DFT results

| Compound | Symmetry | Case | Method | Remark | Result |
|---|---|---|---|---|---|
| wurtzite AlN | P63mc | Si on Al's site next to Y on Al's site, charge 0, spin 1/2, about C1 symmetry, nucleus: Al with 4 N at 1.88 to 1.90 Å, 5.28 Å from the atom with the most spin | HSE | - | ²⁷Al quadrupolar coupling constant 2.15 MHz; asymmetry parameter η 0.40; net unpaired spin inside the atomic Voronoi polyhedron 0.007 electrons; s-projected spin magnetization within the atom's PAW sphere 0.003 electrons; p-orbital spin population in the atom's PAW sphere 0.002 electrons |
| α-aluminum(III) oxide | - | Cl–La defect pair (Cl(O)–La(Al)), charge 0, spin 1/2, about C1 symmetry, nucleus: Al with 5 O at 1.79 to 1.95 Å and 1 Cl at 2.25 Å, 3.4 Å from the atom with the most spin | PBEsol on HSE06 geometries | this charge is never the stable one; the sign means little, as η is near 1 | ²⁷Al quadrupolar coupling constant -3.21 MHz |